First-principles data

oxygen interstitial (O_i) in low-density amorphous InGaZnO4, density 5.53 g/cc, mean across sites by HSE06 (relaxed in HSE06) (remark: a learned potential made the glass; not checked against measurements, and a related check on crystals missed) → charge-state transition level (0/1-) under the CBM 0.84 eV, charge-state transition level (1-/2-) under the CBM 1.37 eV, charge-state transition level (0/2-) referenced to the VBM 1.46 eV, charge-state transition level (0/1-) referenced to the VBM 1.76 eV, charge-state transition level (1-/2-) referenced to the VBM 1.23 eV
vacant O site in amorphous In–Ga–Zn oxide (In:Ga:Zn = 3:1:1), 168-atom model no. 1 by HISS (remark: a learned potential made the glass; not checked against measurements) → depth of the thermodynamic transition level ε(+2/0) below the CBM, using the most stable site for each charge -0.12 eV